DFT results

When Au3 Pd7 Zn2 [Fmmm] is calculated with r²SCAN, the imaginary part of the interband dielectric function at 0.5 eV is 74, the imaginary part of the interband dielectric function at 0.75 eV is 44, the imaginary part of the interband dielectric function at 1 eV is 33, the imaginary part of the interband dielectric function at 1.25 eV is 26, the imaginary part of the interband dielectric function at 1.5 eV is 21 and the imaginary part of the interband dielectric function at 2 eV is 17.